Relaxed structures from a DFT study of these cases:
- the etch step (*Ge)GeBr3 + Br2(g) → *GeBr + GeBr4(g) (Br2 breaking the last Ge-Ge back bond; once the site has reacted with 2 HBr) on Ge(111), with one H on each top Ge atom
- the etch step Br2(g) → Br (on a further Ge and a further Ge) + Br (on a further H), with the surface's Ge-Ge and Ge-H parted, which frees HBr (the first reaction of Br2 near the Ge-Ge back bond of (*Ge)GeBr3; once the site has reacted with 2 HBr) on Ge(111), with one H on each top Ge atom

They can include metastable forms and reference structures, such as a clean host or a free molecule. Learned potentials proposed many of the starting structures, and made any amorphous part.

A slab (Br5Ge54H19), relaxed in r2SCAN+rVV10 with the first 27 atoms held:
78
Lattice="11.9997 0 0 -5.9999 10.3921 0 0 0 30" pbc="T T F"
H 0 0 6
H 4 0 6
H 8 0 6
H -2 3.464 6
H 2 3.464 6
H 6 3.464 6
H -4 6.928 6
H 0 6.928 6
H 4 6.928 6
Ge 0 0 7.541
Ge 4 0 7.541
Ge 8 0 7.541
Ge -2 3.464 7.541
Ge 2 3.464 7.541
Ge 6 3.464 7.541
Ge -4 6.928 7.541
Ge 0 6.928 7.541
Ge 4 6.928 7.541
Ge 0 2.309 8.358
Ge 4 2.309 8.358
Ge 8 2.309 8.358
Ge -2 5.773 8.358
Ge 2 5.773 8.358
Ge 6 5.773 8.358
Ge -4 9.237 8.358
Ge 0 9.237 8.358
Ge 4 9.237 8.358
Ge -0.014 2.314 10.793
Ge 3.991 2.281 10.769
Ge 7.99 2.315 10.792
Ge -2.008 5.778 10.793
Ge 2.006 5.763 10.808
Ge 5.996 5.775 10.788
Ge 0.055 9.206 10.841
Ge 4.013 9.239 10.805
Ge -3.973 9.257 10.767
Ge 6.042 8.103 11.547
Ge 5.992 1.148 11.593
Ge 1.984 1.161 11.61
Ge 9.986 1.159 11.615
Ge -0.009 4.623 11.611
Ge 4.002 4.575 11.56
Ge 7.992 4.623 11.612
Ge -1.993 8.09 11.599
Ge 2.085 8.037 11.76
Ge 1.937 1.171 14.049
Ge 5.913 1.23 14.018
Ge 3.933 4.534 13.968
Ge -0.04 4.632 14.048
Ge -2.091 8.112 14.027
Ge 6.039 8.166 13.95
Ge 9.954 1.178 14.054
Ge 7.961 4.642 14.053
H 4.763 7.447 14.344
Ge 1.787 8.214 14.299
H 3.871 5.993 14.381
Ge 3.946 0.027 14.822
Ge 11.952 0.018 14.832
Ge 1.95 3.464 14.831
Ge 5.943 3.514 14.823
Ge 9.962 3.484 14.839
Ge 7.933 6.955 14.813
Ge 7.894 0.166 14.881
Ge -0.173 6.919 14.872
Br 3.043 7.54 16.263
H 3.969 0.02 16.363
H 7.883 0.259 16.416
H 1.992 3.463 16.369
H 5.93 3.481 16.363
H 9.978 3.478 16.38
H -0.25 6.867 16.402
H 7.918 6.993 16.35
H 5.976 10.37 16.369
Br -2.434 6.113 18.737
Br 0.017 8.917 18.743
Br 1.192 5.367 18.95
Ge -0.434 6.838 19.566
Br -0.551 6.943 21.839
